Relaxed structures from a DFT study of Au on B's site at the B core of the 90° Shockley partial in BAs (F-43m)

They can include metastable forms and reference structures, such as a clean host or a free molecule. Learned potentials proposed many of the starting structures, and made any amorphous part.

The defect in the dipole's cell (As288AuB287, charge +2), relaxed in r2SCAN:
576
Lattice="16.5858 -16.6472 0.0114 18.557 16.6472 -0.0169 0 0 13.5337" pbc="T T T"
As 17.326 -14.205 0.028
B 19.237 -13.492 0.031
As 13.286 -11.443 0.018
As 19.15 -11.422 0.02
B 15.238 -10.74 0.019
B 21.066 -10.699 0.017
As 9.283 -8.681 0.017
As 15.204 -8.657 0.011
As 21.038 -8.646 0.01
B 17.161 -7.966 0.011
As 17.182 -5.89 0.007
As 22.987 -5.913 0.002
B 24.933 -5.259 0.019
B 7.264 -5.179 0.012
B 19.144 -5.201 0.005
As 24.967 -3.208 0.027
As 7.199 -3.087 0.01
As 19.228 -3.128 0.003
B 3.219 -2.429 0.03
B 15.362 -2.415 -0.001
As 15.574 -0.343 0.002
B 0.988 0.355 0.038
B 17.56 0.353 -0.003
As 17.794 2.424 0
As 29.997 2.374 0.017
As 6.47 2.516 0.02
B 25.825 3.014 0.034
B 19.784 3.119 0.001
B 31.938 3.126 0.012
As 25.849 5.132 0.015
As 14.076 5.24 0.001
As 19.891 5.194 0.003
B 27.841 5.843 0.005
B 16.027 5.898 0
B 21.875 5.875 0.007
As 10.25 7.982 -0.005
As 16.053 7.963 0.003
As 21.907 7.961 0.006
B 12.191 8.632 0.013
B 17.997 8.657 0.001
B 23.878 8.652 0.011
As 12.184 10.675 0.031
As 17.977 10.729 0.001
As 23.862 10.75 0.005
B 14.106 11.369 -0.005
B 19.917 11.431 0.003
As 19.84 13.508 0.004
B 15.944 14.176 -0.005
B 26.909 -2.584 0.108
As 2.993 -0.339 0.075
Au 11.219 0.329 0.075
B 6.729 0.447 0.11
As 27.216 -0.589 0.411
B 9.552 0.621 1.382
As 29.492 -0.559 1.545
As 10.296 -3.025 1.614
As 9.233 2.608 1.61
As 14.408 -14.216 1.713
B 16.333 -13.502 1.717
As 16.236 -11.429 1.709
As 22.032 -11.387 1.703
B 12.256 -10.785 1.707
B 18.171 -10.73 1.71
As 12.237 -8.673 1.699
As 18.137 -8.659 1.702
As 23.928 -8.641 1.682
B 8.291 -7.971 1.711
B 14.212 -7.972 1.703
B 20.078 -7.96 1.701
B 25.873 -8.002 1.697
As 25.874 -5.973 1.704
As 14.233 -5.876 1.699
As 20.096 -5.897 1.697
As 8.288 -5.848 1.702
B 16.215 -5.195 1.699
B 22.046 -5.216 1.695
B 10.277 -5.139 1.658
As 22.115 -3.151 1.693
As 4.247 -3.103 1.723
As 16.3 -3.116 1.698
B 29.704 -2.585 1.697
B 24.067 -2.491 1.711
B 6.208 -2.364 1.736
B 12.364 -2.392 1.668
B 18.289 -2.426 1.693
As 18.486 -0.353 1.681
As 24.241 -0.408 1.678
B 20.487 0.343 1.66
B 33.232 0.345 1.686
B 14.665 0.37 1.698
As 14.889 2.444 1.7
As 20.746 2.411 1.684
As 3.633 2.458 1.717
B 28.872 2.98 1.704
B 16.859 3.126 1.691
B 22.782 3.076 1.688
B 5.506 3.207 1.71
B 11.145 3.277 1.702
As 28.828 5.118 1.696
As 16.966 5.198 1.695
As 22.859 5.166 1.694
As 11.193 5.314 1.699
B 24.86 5.831 1.716
B 13.136 5.922 1.697
B 18.929 5.891 1.693
B 7.355 5.977 1.654
As 13.157 7.97 1.705
As 18.967 7.967 1.695
As 24.877 7.951 1.704
B 15.09 8.65 1.696
B 20.926 8.662 1.695
As 15.074 10.709 1.697
As 20.912 10.745 1.696
B 16.995 11.415 1.693
B 22.867 11.456 1.699
As 16.921 13.484 1.688
B 18.832 14.198 1.694
As 18.618 16.289 1.702
B 27.806 -5.323 1.753
As 27.802 -3.294 1.797
B 3.966 0.381 1.777
As 26.74 2.313 1.774
As 6.046 -0.261 1.897
As 12.719 -0.328 1.881
B 26.196 0.283 1.937
As 9.771 -0.269 3.204
B 9.377 -2.327 3.321
As 32.28 -0.386 3.345
B 23.307 0.305 3.339
B 30.238 0.308 3.317
B 8.308 3.33 3.312
As 8.309 5.335 3.343
As 17.329 -14.205 3.409
B 19.237 -13.489 3.416
As 13.281 -11.451 3.397
As 19.148 -11.424 3.403
B 15.236 -10.746 3.398
B 21.065 -10.714 3.4
As 9.279 -8.687 3.4
As 15.204 -8.663 3.392
As 21.035 -8.66 3.392
B 11.25 -7.962 3.388
B 17.162 -7.97 3.392
B 22.966 -7.976 3.38
As 17.184 -5.895 3.387
As 22.973 -5.938 3.385
As 11.257 -5.844 3.374
B 24.915 -5.317 3.39
B 13.252 -5.176 3.39
B 19.144 -5.202 3.387
B 7.304 -5.121 3.404
As 24.932 -3.298 3.394
As 30.644 -3.21 3.408
As 13.317 -3.073 3.41
As 19.228 -3.131 3.381
As 7.284 -2.987 3.407
B 3.2 -2.433 3.406
B 15.342 -2.41 3.391
B 21.19 -2.444 3.38
As 21.355 -0.37 3.363
As 2.972 -0.341 3.424
As 15.547 -0.335 3.427
B 0.995 0.357 3.395
B 17.564 0.357 3.391
As 17.797 2.426 3.383
As 23.717 2.363 3.41
As 29.966 2.382 3.377
As 12.012 2.478 3.388
As 6.446 2.569 3.424
B 13.965 3.139 3.387
B 19.791 3.117 3.377
B 31.926 3.115 3.379
As 25.844 5.125 3.433
As 14.061 5.207 3.39
As 19.895 5.195 3.382
B 27.84 5.834 3.396
B 16.011 5.888 3.385
B 21.88 5.877 3.384
B 10.24 5.974 3.389
As 10.251 8 3.388
As 16.048 7.954 3.387
As 21.914 7.969 3.385
B 12.194 8.637 3.401
B 17.99 8.653 3.386
B 23.89 8.669 3.391
As 12.191 10.671 3.42
As 17.974 10.725 3.385
As 23.884 10.779 3.388
B 14.104 11.381 3.395
B 19.91 11.426 3.386
As 19.83 13.501 3.383
B 15.941 14.178 3.378
B 26.829 -2.596 3.505
B 11.747 0.386 3.489
B 25.815 3.006 3.476
B 6.912 0.578 3.743
As 26.518 -0.593 3.809
B 8.531 0.573 4.521
As 24.23 -0.565 4.924
B 33.222 0.345 5.049
As 9.171 2.54 4.961
As 14.392 -14.219 5.091
B 16.324 -13.509 5.098
As 16.231 -11.435 5.092
As 22.027 -11.38 5.104
B 12.281 -10.754 5.089
B 18.166 -10.736 5.093
As 12.253 -8.66 5.079
As 18.132 -8.665 5.086
As 23.929 -8.637 5.075
B 8.288 -7.973 5.093
B 14.222 -7.968 5.081
B 20.072 -7.97 5.083
B 25.87 -7.984 5.09
As 25.875 -5.954 5.096
As 8.287 -5.852 5.091
As 14.243 -5.879 5.077
As 20.088 -5.911 5.079
B 27.81 -5.306 5.123
B 16.222 -5.197 5.076
B 22.032 -5.239 5.075
B 10.272 -5.138 5.073
As 22.086 -3.191 5.072
As 4.219 -3.125 5.092
As 16.312 -3.119 5.075
As 10.287 -3.022 5.058
B 24.026 -2.578 5.07
B 29.664 -2.508 5.087
B 6.152 -2.37 5.096
B 12.333 -2.354 5.114
B 18.298 -2.425 5.072
As 18.498 -0.351 5.075
As 29.483 -0.414 5.056
B 20.478 0.349 5.06
B 3.834 0.374 5.135
B 14.577 0.373 5.133
As 14.885 2.44 5.085
As 20.733 2.418 5.075
As 3.624 2.462 5.102
B 16.859 3.122 5.073
B 22.751 3.097 5.079
B 28.955 3.084 5.096
B 5.503 3.223 5.114
B 11.113 3.188 5.067
As 11.171 5.245 5.068
As 16.964 5.196 5.076
As 22.849 5.18 5.081
As 28.879 5.171 5.084
B 13.117 5.903 5.08
B 18.928 5.887 5.075
B 24.846 5.854 5.1
B 7.355 5.977 5.052
As 13.148 7.953 5.088
As 18.965 7.962 5.076
As 24.871 7.961 5.087
B 15.086 8.638 5.078
B 20.924 8.654 5.078
As 15.076 10.693 5.078
As 20.905 10.736 5.077
B 16.995 11.415 5.076
B 22.856 11.44 5.079
As 16.926 13.488 5.072
B 18.839 14.199 5.076
As 18.631 16.291 5.065
As 27.801 -3.274 5.159
As 5.781 -0.288 5.201
As 26.988 2.346 5.164
As 12.496 -0.262 5.259
B 27.532 0.305 5.326
As 8.643 -0.264 6.468
B 9.128 -2.33 6.678
As 21.439 -0.378 6.717
B 23.489 0.306 6.694
B 30.416 0.303 6.718
As 23.756 2.373 6.741
B 8.332 3.27 6.684
As 8.313 5.295 6.729
As 17.322 -14.205 6.796
B 19.231 -13.493 6.799
As 13.287 -11.446 6.784
As 19.147 -11.422 6.788
B 15.239 -10.743 6.784
B 21.061 -10.697 6.786
As 9.282 -8.683 6.785
As 15.206 -8.663 6.775
As 21.037 -8.644 6.778
B 11.256 -7.971 6.769
B 17.163 -7.969 6.776
B 22.972 -7.953 6.766
As 11.274 -5.864 6.752
As 17.185 -5.893 6.771
As 22.986 -5.909 6.771
B 24.933 -5.259 6.786
B 7.255 -5.175 6.782
B 13.267 -5.187 6.765
B 19.147 -5.202 6.769
As 24.968 -3.208 6.795
As 30.646 -3.225 6.763
As 7.185 -3.083 6.78
As 13.351 -3.101 6.76
As 19.233 -3.129 6.765
B 3.212 -2.43 6.798
B 15.363 -2.418 6.762
B 21.203 -2.447 6.76
As 32.359 -0.377 6.752
As 2.979 -0.34 6.844
As 15.592 -0.342 6.767
B 0.981 0.354 6.806
B 17.572 0.353 6.755
As 17.798 2.425 6.765
As 29.998 2.374 6.784
As 6.479 2.493 6.791
As 12.062 2.557 6.783
B 25.825 3.013 6.8
B 19.786 3.12 6.765
B 31.938 3.125 6.779
B 13.999 3.181 6.766
As 25.849 5.131 6.782
As 14.078 5.231 6.771
As 19.891 5.194 6.769
B 27.84 5.842 6.772
B 16.021 5.904 6.768
B 21.874 5.875 6.773
B 10.241 5.953 6.755
As 10.25 7.983 6.762
As 16.055 7.964 6.77
As 21.906 7.96 6.773
B 12.19 8.639 6.781
B 17.995 8.66 6.768
B 23.875 8.652 6.778
As 12.185 10.678 6.798
As 17.978 10.73 6.768
As 23.858 10.748 6.773
B 14.107 11.373 6.762
B 19.915 11.431 6.77
As 19.837 13.507 6.772
B 15.945 14.178 6.762
B 26.91 -2.584 6.875
B 6.716 0.397 6.88
B 11.597 0.573 7.03
As 27.217 -0.589 7.178
B 9.95 0.572 7.765
As 29.493 -0.558 8.312
As 9.324 2.549 8.304
As 23.927 -8.641 8.449
B 10.282 -5.131 8.416
As 10.308 -3.012 8.356
B 12.394 -2.362 8.425
As 18.508 -0.354 8.435
As 24.24 -0.408 8.445
B 20.5 0.343 8.42
As 20.749 2.412 8.449
B 11.175 3.312 8.442
B 7.352 5.978 8.415
As 14.407 -14.216 8.481
B 16.332 -13.502 8.486
As 16.235 -11.429 8.477
As 22.031 -11.391 8.467
B 12.257 -10.788 8.474
B 18.169 -10.73 8.477
As 12.239 -8.678 8.464
As 18.136 -8.659 8.47
B 8.292 -7.967 8.477
B 14.216 -7.982 8.466
B 20.076 -7.958 8.469
B 25.871 -8.002 8.462
As 25.875 -5.973 8.473
As 14.241 -5.892 8.457
As 20.096 -5.895 8.464
As 8.292 -5.842 8.466
B 27.806 -5.321 8.521
B 16.22 -5.201 8.461
B 22.045 -5.214 8.463
As 4.241 -3.106 8.492
As 16.311 -3.122 8.455
As 22.114 -3.149 8.461
B 29.705 -2.584 8.464
B 24.067 -2.491 8.478
B 6.194 -2.366 8.507
B 18.297 -2.427 8.453
As 12.749 -0.287 8.454
B 33.232 0.346 8.457
B 3.949 0.378 8.549
B 14.713 0.367 8.46
As 26.739 2.313 8.542
As 14.909 2.442 8.452
As 3.63 2.456 8.483
B 28.872 2.98 8.472
B 16.869 3.129 8.457
B 22.784 3.076 8.454
B 5.504 3.201 8.464
As 28.828 5.117 8.462
As 16.969 5.2 8.458
As 22.86 5.167 8.461
As 11.205 5.315 8.456
B 24.861 5.832 8.483
B 13.142 5.939 8.46
B 18.93 5.893 8.46
As 13.161 7.975 8.469
As 18.968 7.968 8.461
As 24.879 7.953 8.47
B 15.092 8.657 8.462
B 20.926 8.662 8.462
As 15.076 10.712 8.463
As 20.91 10.745 8.463
B 16.996 11.418 8.46
B 22.864 11.454 8.466
As 16.922 13.485 8.456
B 18.832 14.199 8.463
As 18.618 16.29 8.473
As 27.802 -3.293 8.565
As 6.006 -0.27 8.654
B 26.196 0.283 8.704
As 9.877 -0.238 9.786
B 8.333 3.292 10.018
B 22.966 -7.976 10.146
As 11.264 -5.844 10.129
B 13.264 -5.187 10.141
As 13.34 -3.101 10.126
As 19.228 -3.13 10.149
B 15.363 -2.416 10.146
B 21.19 -2.443 10.148
B 9.409 -2.299 10.057
As 21.355 -0.368 10.132
As 32.279 -0.385 10.114
B 23.307 0.306 10.108
B 30.237 0.308 10.085
B 11.839 0.382 10.106
B 17.601 0.352 10.144
As 17.808 2.426 10.145
As 29.966 2.382 10.145
As 12.042 2.478 10.111
B 13.984 3.147 10.142
B 19.797 3.119 10.145
B 31.925 3.115 10.148
As 14.07 5.211 10.144
As 19.898 5.196 10.148
As 8.32 5.312 10.082
B 16.017 5.893 10.149
B 10.241 5.972 10.131
B 15.941 14.178 10.146
As 17.329 -14.204 10.178
B 19.237 -13.489 10.181
As 13.281 -11.451 10.165
As 19.147 -11.423 10.17
B 15.236 -10.746 10.166
B 21.065 -10.714 10.163
As 9.281 -8.686 10.165
As 15.204 -8.664 10.16
As 21.035 -8.659 10.159
B 11.252 -7.961 10.151
B 17.161 -7.97 10.16
As 17.184 -5.895 10.155
As 22.972 -5.938 10.153
B 24.914 -5.317 10.157
B 19.144 -5.201 10.154
B 7.312 -5.113 10.167
As 24.93 -3.298 10.162
As 30.643 -3.21 10.175
As 7.302 -2.974 10.163
B 3.201 -2.433 10.176
As 2.974 -0.341 10.199
As 15.617 -0.341 10.151
B 0.995 0.358 10.171
As 23.716 2.364 10.177
As 6.456 2.564 10.167
B 25.815 3.007 10.243
As 25.844 5.126 10.2
B 27.84 5.835 10.163
B 21.883 5.879 10.151
As 10.251 8 10.155
As 16.051 7.956 10.15
As 21.917 7.971 10.152
B 12.195 8.637 10.165
B 17.993 8.655 10.152
B 23.893 8.672 10.157
As 12.191 10.671 10.187
As 17.975 10.726 10.151
As 23.889 10.784 10.153
B 14.104 11.381 10.162
B 19.911 11.427 10.153
As 19.831 13.501 10.153
B 26.828 -2.596 10.273
B 6.914 0.566 10.454
As 26.516 -0.593 10.578
B 8.57 0.593 11.111
As 24.228 -0.565 11.692
As 9.167 2.54 11.695
As 12.253 -8.656 11.846
As 23.932 -8.645 11.834
B 20.072 -7.969 11.85
As 14.242 -5.877 11.841
As 20.087 -5.909 11.847
B 16.222 -5.195 11.845
B 22.031 -5.239 11.843
B 10.284 -5.134 11.827
As 22.083 -3.19 11.841
As 16.312 -3.119 11.841
As 10.319 -3.014 11.793
B 24.024 -2.578 11.838
B 12.388 -2.393 11.823
B 18.297 -2.424 11.842
As 18.499 -0.351 11.847
As 29.481 -0.414 11.823
As 12.691 -0.315 11.768
B 20.478 0.349 11.833
B 33.221 0.345 11.818
B 14.67 0.361 11.837
As 14.902 2.438 11.83
As 20.733 2.419 11.844
B 16.868 3.126 11.838
B 22.751 3.098 11.847
B 11.107 3.171 11.78
As 16.971 5.198 11.839
As 22.85 5.181 11.849
As 11.174 5.26 11.823
B 13.123 5.896 11.837
B 18.933 5.889 11.841
B 7.364 5.963 11.801
As 18.968 7.964 11.842
B 15.088 8.635 11.843
B 20.927 8.657 11.845
As 15.076 10.692 11.844
As 20.909 10.739 11.843
B 16.995 11.414 11.843
B 22.862 11.444 11.845
As 16.925 13.487 11.84
B 18.839 14.199 11.844
As 18.63 16.29 11.835
As 14.392 -14.219 11.86
B 16.325 -13.507 11.866
As 16.23 -11.434 11.861
As 22.031 -11.38 11.863
B 12.281 -10.752 11.857
B 18.167 -10.734 11.86
As 18.132 -8.664 11.854
B 8.292 -7.971 11.858
B 14.222 -7.964 11.85
B 25.871 -7.987 11.855
As 25.874 -5.955 11.863
As 8.295 -5.848 11.852
B 27.81 -5.308 11.89
As 27.8 -3.276 11.926
As 4.23 -3.12 11.859
B 29.663 -2.509 11.854
B 6.172 -2.37 11.86
B 3.857 0.379 11.906
As 26.987 2.346 11.931
As 3.63 2.464 11.864
B 28.954 3.084 11.863
B 5.511 3.224 11.861
As 28.879 5.172 11.85
B 24.848 5.856 11.867
As 13.149 7.954 11.852
As 24.874 7.964 11.853
As 5.826 -0.283 11.954
B 27.531 0.305 12.093
As 8.741 -0.3 13.16
B 9.169 -2.371 13.444
B 8.331 3.27 13.442
B 11.256 -7.966 13.536
B 22.975 -7.959 13.529
As 11.273 -5.856 13.518
B 13.265 -5.178 13.533
As 30.644 -3.227 13.53
As 13.351 -3.085 13.523
B 21.199 -2.447 13.53
As 21.433 -0.378 13.49
As 32.356 -0.378 13.518
B 23.486 0.306 13.464
B 30.415 0.303 13.484
As 23.755 2.373 13.509
As 12.044 2.698 13.523
B 14 3.162 13.522
As 8.312 5.298 13.49
B 10.245 5.944 13.52
